Simulation summary

SiSn (Fm-3m) by DFT-r2SCAN -> electronic DOS in a window of about ±0.2 eV centered on the Fermi energy 0.507 states/eV per atom, Fermi velocity averaged over the Fermi surface 12.89 10⁵ m/s, energy relative to the P3m1 phase 262.2 meV/atom
RbNaO$_8$I$_2$ (R$\bar{3}$m) by DFT-PBEsol -> lowest zone-centre optic mode frequency (negative when imaginary) 33.87 cm⁻¹, ⟨ε$_∞$⟩ 2.780, static refractive index n(0) averaged over directions 1.667, double refraction (n$_e$ − n$_o$) -0.054
Be$_2$RuPt (P4/mmm), at 2 GPa by DFT-PBE (remark: doubtful) -> lowest zone-centre optic mode frequency (negative when imaginary) 210.3 cm⁻¹
TiP (P-6m2) by AM05 -> electronic DOS in a window of about ±0.4 eV centered on the Fermi energy 0.882 states/eV per atom, spin polarization near E$_F$ -0.32 %, largest atomic spin magnetic moment 0.356 Bohr magnetons